Computed values

crystal; case; theory; remark; result
Ti segregant at the N-terminated Ru(0001)/TiN(111) coincidence interface; one solute atom per 1.01 nm², with TiN strained 0.3% and 0.3% to fit a 16:13 surface-cell match at 13.9° rotation; r2SCAN meta-GGA; "not checked against measurements; an idealized interface, with no sites tried inside the TiN"; free-surface segregation energy of a solute from a substitutional site in bulk Ru to the TiN fracture surface (negative if bound) -2.76 eV
silicon at the (11-22)[1-100] symmetric tilt grain boundary in hcp ruthenium; Γ = 1/0.95 atoms/nm²; r2SCAN meta-GGA; "not checked against measurements; the host has moments that may be an artifact"; solute segregation energy at the fracture surface, lowest-energy site of both surfaces, relative to a substitutional site in bulk Ru (negative means attraction to the surface) -1.66 eV
Ti at the coincidence-site interface formed by Ru(0001) and WC-structure TaN(0001) with Ta termination; one solute atom per 1.01 nm², with TaN strained 2.2% and 2.2% to fit a 16:13 surface-cell match at 13.9° rotation; r2SCAN meta-GGA; "not checked against measurements; an idealized interface, with no sites tried inside the TaN; the host has moments that may be an artifact; the conductor would break within itself first"; free-surface segregation energy of a solute from a substitutional site in bulk Ru to the TaN fracture surface (negative if bound) 0.61 eV
Co at the coincidence boundary between Ru (0001) and hexagonal wurtzite AlN (000-1) terminated by N; one solute atom per 0.76 nm², with AlN strained 0.5% and 0.5% to fit a 4:3 surface-cell match at 30° rotation; r2SCAN meta-GGA; "not checked against measurements; an idealized interface, with no sites tried inside the AlN; includes a transfer of charge that parted faces wouldn't have"; free-surface segregation energy of a solute from a substitutional site in bulk Ru to the AlN fracture surface (negative if bound) -1.47 eV
silicon at the coincidence interface joining Ru(0001) to bcc Ta(110); 1 solute per 0.76 nm², 6:5 surface unit cell match, twist angle 19.5°, Ta strain 0.2% and -1.8%; r2SCAN meta-GGA; "not checked against measurements; an idealized interface, with no sites tried inside the Ta; the conductor would break within itself first"; E_seg,FS (solute, bulk Ru substitutional site to Ru fracture surface, negative if bound) -1.17 eV
interfacial Mo in the Ru(0001)/Ti(0001) coincidence cell; 1 solute per 1.01 nm², 16:13 surface unit cell match, twist angle 13.9°, Ti strain 2.2% and 2.2%; r2SCAN meta-GGA; "not checked against measurements; an idealized interface, with no sites tried inside the Ti; the conductor would break within itself first"; solute segregation energy from a bulk Ru substitutional site to the Ti fracture surface (negative = favourable) 2.00 eV
Ti segregated to the coincidence interface between Ru(0001) and Si-terminated 3C-SiC(111); one solute atom per 0.76 nm², with SiC strained 1.4% and 1.4% to fit a 4:3 surface-cell match at 30° rotation; r2SCAN meta-GGA; "not checked against measurements; an idealized interface, with no sites tried inside the SiC; a lower, rearranged form on a fracture surface isn't counted"; E_seg,FS (solute, bulk Ru substitutional site to Ru fracture surface, negative if bound) -0.45 eV